{"compound": "Ba2LaCu5S6", "space_group": "C2/m", "system": "neutral xenon interstitial, 42-atom simulation cell, with respect to the elemental phases", "method": "PBEsol", "formation energy E_f [eV]": 4.86}